{"formula": "InOsTh", "sg": "Pnma, orthorhombic", "xc": "r²SCAN", "compression modulus [GPa]": 122}
{"formula": "Na3BO3", "sg": "R-3c, rhombohedral", "xc": "HSE06", "calculated Eg [eV]": 3.9}
{"formula": "Cd3LiRbS4", "sg": "R3m, rhombohedral", "xc": "PBEsol, quasi-harmonic to first order", "αc (300 K, PBEsol) [×10⁻⁶ K⁻¹]": 14.6}
{"formula": "VReCl6", "sg": "P-31m", "xc": "r2SCANh", "calculated Eg [eV]": 1.3}
{"formula": "NaCl3", "sg": "R-3m, rhombohedral", "xc": "r²SCAN", "magnetic moment per atom [μB/atom]": 0.0}
{"formula": "rutile VO2", "sg": "P42/mnm, tetragonal", "xc": "r2SCAN+U+rVV10", "magnetic moment per atom [μB/atom]": 0.3}
{"formula": "NaH2SeI", "sg": "Pmma, orthorhombic", "xc": "r2SCAN+rVV10", "ΔHf [eV/atom]": -0.6}
{"formula": "ScCe2Si2", "sg": "P4/mbm, tetragonal", "xc": "PBE", "crystallographic density Dx [g/cm^3]": 5.46, "decomposition energy (negative if stable) [meV per atom]": 15, "E_coh per atom [eV/atom]": 5.04, "total density of states (TDOS) at EF [per eV per atom]": 2.57}
{"formula": "Cr3SnC", "sg": "Pm-3m", "xc": "r²SCAN", "magnetic moment per atom [μB/atom]": 0.0}
{"formula": "AlKSi3O8", "sg": "Cm, monoclinic", "xc": "r²SCAN", "high-frequency dielectric constant ε∞ (r2SCAN)": 2.31}
{"formula": "Ni3Co2Ce", "sg": "Cmmm, orthorhombic", "xc": "r²SCAN", "crystallographic density Dx [g/cm^3]": 8.84, "decomposition energy (negative if stable) [meV per atom]": 31, "E_coh per atom [eV/atom]": 4.75, "total density of states (TDOS) at EF [per eV per atom]": 1.07}
{"formula": "Na2O2", "sg": "Immm", "xc": "HSE06", "calculated Eg [eV]": 4.0}
{"formula": "Fe2LaBaO6", "sg": "P4/mmm, tetragonal", "xc": "r²SCAN", "volume [Å³/atom]": 12}
{"formula": "MgBaCl4", "sg": "I41/a, tetragonal", "xc": "r2SCAN+rVV10", "ΔHf [eV/atom]": -2.6}
{"formula": "ScNbB4", "sg": "P6/mmm", "xc": "r²SCAN", "volume [Å³/atom]": 10}
{"formula": "BaCaIrH5", "sg": "P4/nmm", "xc": "r²SCAN", "crystallographic density Dx [g/cm^3]": 5.53, "E_coh per atom [eV/atom]": 3.53}
{"formula": "CsIO4", "sg": "I41/amd, tetragonal", "xc": "r²SCAN", "magnetic moment per atom [μB/atom]": 0.0}
{"formula": "NaLaMgTeO6", "sg": "P21/m", "xc": "HSE06", "calculated Eg [eV]": 4.7}
{"formula": "CsPbSn", "sg": "I-4", "xc": "r²SCAN", "crystallographic density Dx [g/cm^3]": 5.27, "decomposition energy (negative if stable) [meV per atom]": 37, "E_coh per atom [eV/atom]": 2.55}
{"formula": "EuBr2", "sg": "Pnma", "xc": "r2SCAN+U, with Eu²⁺ and U = 5 eV", "energy position of the first unoccupied 4f state from r²SCAN+U [eV]": 11.3, "energy position of the topmost occupied 4f state from r²SCAN+U [eV]": 0.8}
{"formula": "Fe2O3", "sg": "Pnma, orthorhombic", "measured": "Fe2O3 (hematite, R-3c): density = 5.25 g/cm³", "xc": "r2SCAN+U", "crystallographic density Dx [g/cm^3]": 3.09, "decomposition energy (negative if stable) [meV per atom]": 184}
{"formula": "AuAgCs2Cl6", "sg": "P4/mbm, tetragonal", "xc": "HSE06", "calculated Eg [eV]": 1.6}
{"formula": "Na3Mn4P4", "sg": "P4mm", "xc": "r²SCAN", "site magnetic moment (max.) [Bohr magnetons]": 3.55, "Js [T]": 0.00, "Fermi-level spin polarization magnitude [%]": 0.0, "lowest energy among non-FM spin configurations, referenced to FM [meV per magnetic atom]": -421}
{"formula": "Sn3Li2O7", "sg": "C2/m, monoclinic", "case": "gap: HSE06, wavelength: 589, thickness: 500", "xc": "r2SCAN+rVV10 with independent particles and HSE06's gap, at 589 nm", "sub-direct-gap refractive index n(589 nm)": 1.88, "double refraction at 589 nm (if that is longer than the direct-gap wavelength)": 0.120}
{"formula": "Fe2Ta3Si3C", "sg": "P63/mcm, hexagonal", "xc": "PBE", "site magnetic moment (max.) [Bohr magnetons]": 1.67, "Js [T]": 0.00, "Fermi-level spin polarization magnitude [%]": 0.0, "lowest energy among non-FM spin configurations, referenced to FM [meV per magnetic atom]": -21}
{"formula": "Mg3CaS4", "sg": "Pmn21, orthorhombic", "xc": "r2SCANh", "magnetic moment per atom [μB/atom]": 0.0}
{"formula": "Mg5BaSb4", "sg": "P-3m1, trigonal", "xc": "r²SCAN", "ΔHf [eV/atom]": -0.7}
{"formula": "Eu2SeF2", "sg": "I4/mmm", "xc": "r²SCAN", "calculated minimum direct band gap [eV]": 0.55}
{"formula": "Tm4N2S3", "sg": "C2/m, monoclinic", "xc": "r²SCAN", "crystallographic density Dx [g/cm^3]": 7.33, "decomposition energy (negative if stable) [meV per atom]": -11}
{"formula": "NaMnFeF6", "sg": "P42nm", "xc": "r2SCAN+U", "magnetic moment per atom [μB/atom]": 0.0}
{"formula": "Cs2Cu2HfTe4", "sg": "C222", "xc": "r2SCAN+rVV10", "G-modulus [GPa]": 17, "E-modulus [GPa]": 42}
{"formula": "ordered K0.5Li0.5MnO2", "sg": "Pmn21, orthorhombic", "xc": "r2SCAN+U+rVV10", "calculated minimum direct band gap [eV]": 2.30}